Relaxed structures from a DFT study of HCl adsorbed on Mo(110) precovered with 8.9 Cl per nm²

They can include metastable forms and reference structures, such as a clean host or a free molecule. Learned potentials proposed many of the starting structures, and made any amorphous part.

A slab (Cl11HMo64), relaxed in rev-vdW-DF2 with the first 32 atoms held:
76
Lattice="10.9074 0 0 -3.6358 10.2836 0 0 0 25" pbc="T T F"
Mo 0 0 6
Mo 2.727 0 6
Mo 5.454 0 6
Mo 8.181 0 6
Mo -0.909 2.571 6
Mo 1.818 2.571 6
Mo 4.545 2.571 6
Mo 7.272 2.571 6
Mo -1.818 5.142 6
Mo 0.909 5.142 6
Mo 3.636 5.142 6
Mo 6.363 5.142 6
Mo -2.727 7.713 6
Mo 0 7.713 6
Mo 2.727 7.713 6
Mo 5.454 7.713 6
Mo 0.909 1.285 8.226
Mo 3.636 1.285 8.226
Mo 6.363 1.285 8.226
Mo 9.089 1.285 8.226
Mo 0 3.856 8.226
Mo 2.727 3.856 8.226
Mo 5.454 3.856 8.226
Mo 8.181 3.856 8.226
Mo -0.909 6.427 8.226
Mo 1.818 6.427 8.226
Mo 4.545 6.427 8.226
Mo 7.272 6.427 8.226
Mo -1.818 8.998 8.226
Mo 0.909 8.998 8.226
Mo 3.636 8.998 8.226
Mo 6.363 8.998 8.226
Mo 0.006 0.001 10.424
Mo 1.818 2.582 10.366
Mo 9.981 2.563 10.435
Mo 0.899 5.147 10.441
Mo 3.644 5.147 10.41
Mo 6.359 5.123 10.431
Mo 5.456 7.709 10.352
Mo 2.72 0.012 10.505
Mo 4.542 2.583 10.507
Mo 7.265 2.562 10.5
Mo -1.812 5.145 10.474
Mo -2.718 7.711 10.467
Mo -0.017 7.734 10.518
Mo 2.732 7.71 10.493
Mo 4.549 10.278 10.5
Mo 1.816 10.282 10.57
Mo 0.924 1.471 12.533
Mo 2.616 3.8 12.534
Mo 6.237 8.871 12.509
Mo 6.377 1.295 12.646
Mo 8.174 3.833 12.637
Mo -0.047 3.936 12.611
Mo 7.326 6.394 12.569
Mo 1.851 6.476 12.578
Mo 4.714 6.51 12.555
Mo 9.124 1.25 12.678
Mo 5.408 3.891 12.683
Mo -0.903 6.38 12.704
Mo -1.902 9.031 12.745
Mo 0.883 8.985 12.67
Mo 3.603 1.33 12.841
Mo 3.606 9.01 12.923
Cl 10.877 0.043 14.341
Cl 3.815 5.063 14.364
Cl 5.223 2.279 14.633
Cl 2.056 2.432 14.594
Cl -2.35 7.22 14.603
Cl 5.197 7.902 14.614
Cl -0.385 9.827 14.643
Cl 7.706 0.551 14.652
Cl 2.039 7.929 14.652
Cl 0.024 5.098 14.851
Cl 8.02 3.861 15.285
H 9.27 4.42 15.384
